Computed values

At the r2SCAN+rVV10 level, Pt_2 on unpassivated Si(100) p(2×2) (buckled-dimer reconstruction) (most stable structure found, including reactions with the surface) (remark: an atom lies within the surface; it reacts with the surface, and a lower structure may well be missing) shows a shortest Pt-Pt distance in the cluster of 2.93 Å, a Bader charge transfer from the cluster to the support (positive when the cluster loses electrons) of -2.67 e and an energy to detach the cluster from the support with its shape held frozen (positive if bound) of 10.77 eV.